Within r²SCAN+rVV10 on rescaled r²SCAN geometries, iodine at an interstitial site in TaN (P-62m) (I takes a site of N and pushes that atom out, under 1 bar of I2, if no compound forms) (remark: not checked against measurements; the small cell strains the interstitial, raising its energy) is found to have a log₁₀ c_eq (dissolved I atoms per host atom, T = 100 °C) of -176.7, a log₁₀ c_eq (dissolved I atoms per host atom, T = 400 °C) of -100.3 and a log₁₀ c_eq (dissolved I atoms per host atom, T = 800 °C) of -64.8.

Vacancy-trapped iodine in Ni (Fm-3m) (ferromagnetic, vacancies in equilibrium, under 1 bar of I2, if no compound forms) was studied in r²SCAN on rescaled RPBE geometries (remark: not checked against measurements; this functional tends to overestimate metals' moments), where its log₁₀ c_eq (dissolved I atoms per host atom, T = 100 °C) equals -45.7, its log₁₀ c_eq (dissolved I atoms per host atom, T = 400 °C) equals -27.4 and its log₁₀ c_eq (dissolved I atoms per host atom, T = 800 °C) equals -18.9.

Iodine at an interstitial site in Ni3Si (Pm-3m) (I takes a site of Si and pushes that atom out, under 1 bar each of HI and H2, if no compound forms) was studied in r²SCAN+rVV10 on rescaled r²SCAN geometries (remark: not checked against measurements; the lowest interstitial has a host atom off its site, which may take a high barrier to reach; the whole cell distorts with the interstitial, so it may depend much on the cell's size; the small cell strains the interstitial, raising its energy), where its log₁₀ c_eq (dissolved I atoms per host atom, T = 100 °C) equals -111.1, its log₁₀ c_eq (dissolved I atoms per host atom, T = 400 °C) equals -63.4 and its log₁₀ c_eq (dissolved I atoms per host atom, T = 800 °C) equals -41.2.

Interstitial I in TiSi2 (Fddd) (I takes a site of Si and pushes that atom out, under 1 bar of I2, if no compound forms) was studied in RPBE on rescaled r²SCAN geometries (remark: not checked against measurements; the small cell strains the interstitial, raising its energy), where its log₁₀ c_eq (dissolved I atoms per host atom, T = 100 °C) equals -73.9, its log₁₀ c_eq (dissolved I atoms per host atom, T = 400 °C) equals -43.3 and its log₁₀ c_eq (dissolved I atoms per host atom, T = 800 °C) equals -29.0.